Computed values

r2SCAN+rVV10 on r2SCAN geometries predicts that cleavage through a sheet of interstitial F in the (100) plane of cubic copper [#225] (Γ_F = 3.92 nm⁻² (1 per 4 primitive 2D cells), cell charge q = 0, cleaved between atomic planes spaced by 1.79 Å) (remark: not checked against measurements) has a segregation energy per F atom from the bulk to the relaxed fracture surface (negative for an embrittler) of -3.53 eV, a relative change in relaxed work of separation with respect to the pure crystal of -54.4 % and a Griffith work of fracture after relaxation (both fracture surfaces together) of 1.856 J/m^2.